First-principles data

| crystal | case | method | remark | result |
|---|---|---|---|---|
| Ga2O3 in the amorphous phase | O atom (neighbours Ga at 1.84 Å (which has 4 O), Ga at 1.85 Å (4 O), Ga at 2.09 Å (4 O); 2.84 Å from the defect) at an O vacancy with one H 2.5 Å away (charge 0; as H on metal; the missing O was bonded to 3 Ga; the metals nearest to the vacant site are Ga at 1.8 Å, Ga at 1.8 Å, Ga at 2.5 Å, Ga at 3.1 Å and Ga at 3.4 Å) | r2SCAN | a learned potential made the glass; this form is never the stable one in HSE06 | net s spin on the atom (in its PAW sphere) 0.010 electrons; net p spin on the atom (in its PAW sphere) 0.053 electrons |
| amorphous gallium-zinc oxide (1:2 Ga:Zn) | O atom (neighbours Ga at 1.83 Å (which has 3 O), Ga at 1.88 Å (4 O), Zn at 1.96 Å (4 O); 3.01 Å from the defect) at an O vacancy holding one H (charge 0; as H on metal; the missing O was bonded to 2 Ga and 1 Zn; nearest metals Zn at 1.7 Å, Ga at 2.1 Å, Ga at 2.1 Å, Ga at 3.4 Å and Zn at 3.4 Å) | HSE06 on r2SCAN geometries | a learned potential made the glass; it may ionize in a larger cell; this form is never the stable one in HSE06 | net s spin on the atom (in its PAW sphere) 0.007 electrons; net p spin on the atom (in its PAW sphere) 0.036 electrons |
| amorphous indium-gallium oxide (1:1 In:Ga) | In atom (neighbours O at 2.05, 2.06 and 2.08 Å; nearest metal In at 3.19 Å; 1.56 Å from the defect) with the most spin in its sphere at an O vacancy with one H 3.4 Å away (charge 0; as H on metal; the missing O was bonded to 3 In and 1 Ga; the metals nearest to the vacant site are In at 1.6 Å, Ga at 2.2 Å, In at 2.3 Å, In at 3.3 Å and Ga at 3.6 Å) | r2SCAN | a learned potential made the glass; this form is never the stable one in HSE06 | net s spin on the atom (in its PAW sphere) 0.107 electrons; net p spin on the atom (in its PAW sphere) 0.094 electrons; net d spin on the atom (in its PAW sphere) 0.006 electrons |
| non-crystalline In–Ga–Zn oxide with [In]:[Ga]:[Zn] = 3:1:1 | O atom (neighbours Ga at 1.85 Å (which has 5 O), Zn at 2.06 Å (5 O), In at 2.11 Å (4 O), In at 2.20 Å (6 O); 3.53 Å from the defect) at an O vacancy holding one H (charge 0; as H on metal; the missing O was bonded to 3 In; nearest metals In at 2.0 Å, In at 2.1 Å, In at 2.1 Å, Ga at 3.5 Å and In at 3.8 Å) | r2SCAN | a learned potential made the glass; it may ionize in a larger cell; this form is never the stable one in HSE06 | net s spin on the atom (in its PAW sphere) 0.011 electrons; net p spin on the atom (in its PAW sphere) 0.071 electrons |
| amorphous In-Ga-Zn oxide (In:Ga:Zn = 3:2:1) | O atom (neighbours Ga at 1.85 Å (which has 3 O), In at 2.04 Å (6 O), In at 2.28 Å (6 O); 3.04 Å from the defect) at an O vacancy holding one H (charge 0; as H on metal; the missing O was bonded to 2 In, 1 Ga and 1 Zn; nearest metals Zn at 1.9 Å, Ga at 2.0 Å, In at 2.5 Å, In at 3.0 Å and In at 3.6 Å) | r2SCAN | a learned potential made the glass; it may ionize in a larger cell; this form is never the stable one in HSE06 | net s spin on the atom (in its PAW sphere) 0.007 electrons; net p spin on the atom (in its PAW sphere) 0.034 electrons |
| low-density amorphous InGaZnO4 (5.24 g/cm³) | In atom (neighbours O at 2.05, 2.10, 2.21, 2.24, 2.25 and 2.50 Å; nearest metal Ga at 3.08 Å; 5.94 Å from the defect) at an O vacancy with one H 2.5 Å away (charge 0; as H on metal; the missing O was bonded to 1 In, 1 Ga and 1 Zn; the metals nearest to the vacant site are In at 2.0 Å, Zn at 2.2 Å, In at 2.6 Å, Ga at 3.1 Å and Zn at 3.1 Å) | r2SCAN | a learned potential made the glass; this form is never the stable one in HSE06 | net s spin on the atom (in its PAW sphere) 0.001 electrons; net p spin on the atom (in its PAW sphere) 0.000 electrons; net d spin on the atom (in its PAW sphere) 0.000 electrons |
| non-crystalline In–Ga–Zn oxide with [In]:[Ga]:[Zn] = 1:1:4 | O atom (neighbours Zn at 1.91 Å (which has 4 O), Zn at 1.93 Å (3 O), Zn at 2.16 Å (4 O), In at 2.22 Å (6 O); 2.67 Å from the defect) at an O vacancy with one H 2.3 Å away (charge 0; as H on metal; the missing O was bonded to 1 In and 3 Zn; the metals nearest to the vacant site are Zn at 1.7 Å, Zn at 1.8 Å, Zn at 1.8 Å, In at 2.3 Å and Ga at 3.6 Å) | LAK on r2SCAN geometries | a learned potential made the glass; it may ionize in a larger cell; this form is never the stable one in HSE06 | net s spin on the atom (in its PAW sphere) 0.002 electrons; net p spin on the atom (in its PAW sphere) 0.043 electrons |
| amorphous indium-zinc oxide (1:5 In:Zn) | In atom (neighbours O at 2.13, 2.15, 2.17 and 2.32 Å; H at 2.22 Å; nearest metal Zn at 2.79 Å; 2.15 Å from the defect) with the most spin in its sphere at an O vacancy holding one H (charge 0; as H on metal; the missing O was bonded to 2 In and 1 Zn; nearest metals Zn at 2.0 Å, In at 2.1 Å, In at 2.6 Å, Zn at 2.8 Å and Zn at 3.0 Å) | HSE06 on r2SCAN geometries | a learned potential made the glass; it may ionize in a larger cell; this form is never the stable one in HSE06 | net s spin on the atom (in its PAW sphere) 0.097 electrons; net p spin on the atom (in its PAW sphere) 0.064 electrons; net d spin on the atom (in its PAW sphere) 0.009 electrons |
| amorphous indium-gallium oxide (1:5 In:Ga) | O atom (neighbours Ga at 1.86 Å (which has 4 O), Ga at 1.98 Å (5 O), In at 2.17 Å (6 O); 2.86 Å from the defect) at an O vacancy with one H 3.0 Å away (charge 0; as H on metal; the missing O was bonded to 3 Ga; the metals nearest to the vacant site are Ga at 1.6 Å, Ga at 1.8 Å, Ga at 2.2 Å, Ga at 3.5 Å and Ga at 3.5 Å) | HSE06 on r2SCAN geometries | a learned potential made the glass; this form is never the stable one in HSE06 | net s spin on the atom (in its PAW sphere) 0.007 electrons; net p spin on the atom (in its PAW sphere) 0.092 electrons |
| amorphous gallium-zinc oxide (2:1 Ga:Zn) | O atom (neighbours Ga at 1.88 Å (which has 3 O), Ga at 1.90 Å (5 O), Zn at 2.04 Å (5 O); 3.01 Å from the defect) at an O vacancy (charge +1; the missing O was bonded to 2 Ga and 1 Zn; nearest metals Ga at 1.9 Å, Zn at 2.2 Å, Ga at 2.7 Å, Ga at 3.1 Å and Ga at 3.3 Å) | r2SCAN | a learned potential made the glass; this form is never the stable one in HSE06 | net s spin on the atom (in its PAW sphere) 0.005 electrons; net p spin on the atom (in its PAW sphere) 0.056 electrons |
| amorphous Ga-Zn oxide (Ga:Zn = 1:1) | O atom (neighbours Ga at 1.87 Å (which has 4 O), Ga at 1.88 Å (3 O), Ga at 1.91 Å (4 O); 3.26 Å from the defect) at an O vacancy holding one H (charge 0; as H on metal; the missing O was bonded to 1 Ga and 2 Zn; nearest metals Zn at 1.6 Å, Ga at 1.9 Å, Zn at 1.9 Å, Ga at 3.3 Å and Ga at 3.4 Å) | HSE06 on r2SCAN geometries | a learned potential made the glass; this form is never the stable one in HSE06 | net s spin on the atom (in its PAW sphere) 0.014 electrons; net p spin on the atom (in its PAW sphere) 0.058 electrons |
| non-crystalline In–Ga–Zn oxide with [In]:[Ga]:[Zn] = 5:1:6 | In atom (neighbours O at 2.14, 2.18, 2.19 and 2.21 Å; H at 1.88 Å; nearest metal In at 3.10 Å; 1.88 Å from the defect) at an O vacancy with one H 3.5 Å away (charge 0; as H on metal; the missing O was bonded to 3 In; the metals nearest to the vacant site are In at 2.0 Å, In at 2.3 Å, In at 2.5 Å, In at 2.8 Å and Zn at 3.4 Å) | LAK on r2SCAN geometries | a learned potential made the glass; it may ionize in a larger cell; this form is never the stable one in HSE06 | net s spin on the atom (in its PAW sphere) 0.003 electrons; net p spin on the atom (in its PAW sphere) 0.004 electrons; net d spin on the atom (in its PAW sphere) 0.003 electrons |
| non-crystalline In–Ga–Zn oxide with [In]:[Ga]:[Zn] = 2:1:1 | In atom (neighbours O at 2.06, 2.15, 2.21 and 2.27 Å; H at 2.25 Å; nearest metal In at 3.03 Å; 2.02 Å from the defect) with the most spin in its sphere at an O vacancy holding one H (charge 0; as H on metal; the missing O was bonded to 3 In and 1 Zn; nearest metals In at 2.0 Å, In at 2.1 Å, In at 2.4 Å, Zn at 2.5 Å and Zn at 3.5 Å) | HSE06 on r2SCAN geometries | a learned potential made the glass; it may ionize in a larger cell; this form is never the stable one in HSE06 | net s spin on the atom (in its PAW sphere) 0.089 electrons; net p spin on the atom (in its PAW sphere) 0.055 electrons; net d spin on the atom (in its PAW sphere) 0.010 electrons |
| amorphous In-Zn oxide (In:Zn = 2:1) | O atom (neighbours In at 2.12 Å (which has 6 O), In at 2.14 Å (3 O), Zn at 2.15 Å (4 O), In at 2.20 Å (5 O); 2.47 Å from the defect) at an O vacancy with one H 3.6 Å away (charge 0; as H on metal; the missing O was bonded to 3 In; the metals nearest to the vacant site are In at 2.0 Å, In at 2.0 Å, In at 2.7 Å, In at 3.4 Å and In at 3.5 Å) | r2SCAN | a learned potential made the glass; it may ionize in a larger cell; this form is never the stable one in HSE06 | net s spin on the atom (in its PAW sphere) 0.003 electrons; net p spin on the atom (in its PAW sphere) 0.036 electrons |
| amorphous gallium-zinc oxide (5:1 Ga:Zn) | O atom (neighbours Ga at 1.88 Å (which has 3 O), Ga at 1.91 Å (4 O), Ga at 2.04 Å (4 O); 2.8 Å from the defect) at an O vacancy holding one H (charge 0; as H on metal; the missing O was bonded to 2 Ga and 1 Zn; nearest metals Ga at 1.8 Å, Zn at 2.0 Å, Ga at 2.2 Å, Ga at 2.6 Å and Ga at 2.8 Å) | r2SCAN | a learned potential made the glass; it may ionize in a larger cell; this form is never the stable one in HSE06 | net s spin on the atom (in its PAW sphere) 0.014 electrons; net p spin on the atom (in its PAW sphere) 0.066 electrons |
| non-crystalline In–Ga–Zn oxide with [In]:[Ga]:[Zn] = 1:2:1 | Ga atom (neighbours O at 1.84, 1.88, 1.88 and 1.93 Å; nearest metal Ga at 2.85 Å; 2.32 Å from the defect) at an O vacancy holding one H (charge 0; as H on metal; the missing O was bonded to 1 In and 2 Ga; nearest metals Ga at 1.8 Å, Ga at 2.3 Å, Ga at 3.1 Å, In at 3.4 Å and Ga at 3.5 Å) | LAK on r2SCAN geometries | a learned potential made the glass; this form is never the stable one in HSE06 | net s spin on the atom (in its PAW sphere) 0.003 electrons; net p spin on the atom (in its PAW sphere) 0.002 electrons; net d spin on the atom (in its PAW sphere) 0.001 electrons |